First-principles data

Compound & Symmetry & Case & Theory & Remark & Result \\
\hline
gaseous BH2(NCO) & - & name: (isocyanato)borane & G0W0@ωB97X-D3(BJ)//ωB97X-D3(BJ) & not checked against measurements & ionisation energy of occupied level 7, counted from the highest, degenerate levels grouped 21.1 eV; ionisation energy of occupied level 8, counted from the highest, degenerate levels grouped 29.7 eV; ionisation energy of occupied level 9, counted from the highest, degenerate levels grouped 34.6 eV \\
In-Ga-Zn oxide (amorphous, 2:1:3 metal atomic ratio) & - & O atom (bonded to 3 In and 1 Zn; 2.68 Å from the defect) at interstitial H (charge +1; as a hydroxyl; nearest metals Ga at 2.5 Å, In at 2.5 Å, Ga at 2.8 Å, Zn at 2.9 Å and In at 2.9 Å) & HSE06 on r2SCAN geometries & such values missed their lab check; a learned potential made the glass & NQCC C_Q for ¹⁷O 2.25 MHz \\
SnF$_4$(001) & - & reaction Sn* + 4 F* + NH3(g) → Sn vacancy + SnF3(NH2)(g) + HF(g) at a top Sn atom (originally bonded to 6 F), periodic surface cell, 1.65 nm² in area & HSE06-D3(BJ)//r2SCAN+rVV10 & r2SCAN+rVV10 missed its lab check on which materials etch & total reaction energy per atom removed 4.27 eV \\
In-Ga-Zn oxide (amorphous, 1:3:6 metal atomic ratio) & - & O atom (bonded to 2 Ga and 1 Zn; 1.76 Å from the defect) at interstitial H (charge -1; as a hydroxyl; nearest metals Zn at 2.4 Å, Ga at 2.4 Å, Zn at 2.5 Å, Zn at 2.6 Å and Ga at 2.6 Å) & DFT (r2SCAN) & not checked against measurements; a learned potential made the glass; metals trap two of the electrons, and in HSE06 such forms are almost never as stable as charge +1; includes a lasting rearrangement of the glass; without the cell's charged background, about 0.2 eV higher per unit of positive charge; with the core hole its sign may differ & O 1s binding energy shift without final-state effects, relative to the O average in the defect-free film 0.40 eV; initial-state contribution to the O 1s binding energy shift, referenced to the same atom with no defect present -0.01 eV \\
zirconium diboride & P6/mmm & diffusion of interstitial rhodium & RPBE on r2SCAN geometries & not checked against measurements; may not be converged with the cell's size & formation energy of the highest transition state for Rh migration, referenced to bulk Rh 10.14 eV \\
the reaction Si3H8* → SiH3SiH2* + SiH3* on Si-terminated NbSi2(10-12) precovered with 7.8 CH3O per nm² & - & 1.53 nm² cell & harmonic transition-state theory on RPBE//rev-vdW-DF2 & the surface itself rearranges; an adsorbed state may be short-lived; the layer rearranges into a higher form than its reference, and a lower one may exist; only an estimate, as no saddle converged & log10 k$_b$ (s⁻¹ per site, unit coverages) at 300 °C 13.1 \\
sulfur ingress at the (100) face of tungsten & - & 1.2 S·nm⁻², most stable surface site → most stable 2.15–4.3 Å subsurface site & RPBE + harmonic transition-state theory on rescaled rev-vdW-DF2 geometries and vibrations & not checked against measurements; the saddle leads to a state with a displaced host atom & log₁₀(k/s⁻¹) at 200 °C -56.8; log₁₀(k/s⁻¹) at 300 °C -44.7; log₁₀(k/s⁻¹) at 400 °C -36.2 \\
B-for-Cu substitution in amorphous Cu$_{50}$Zr$_{50}$ & - & mean of the per-site values & DFT (r2SCAN) & a learned potential made the glass & net Bader charge of B -1.54 e; volume assigned to boron by Bader partitioning of the charge density 14.6 Å3; local moment on the B atom 0 μB; minimum interatomic distance to B 2.33 angstrom \\